DFT results

| crystal | space group | theory | result |
|---|---|---|---|
| BeB2O4 | Pna21 | r2SCAN meta-GGA | density 3.20 g/cm³; cohesive energy 6.60 eV/atom |
| ReNbTaB | Amm2 | r2SCAN meta-GGA | volume 14 Å³/atom |
| VAgO$_3$ | R-3 | r2SCAN+U | formation energy -1.7 eV/atom |
| Ti$_2$OI$_2$ | I4/mmm | r2SCAN+rVV10 | formation energy -1.5 eV/atom |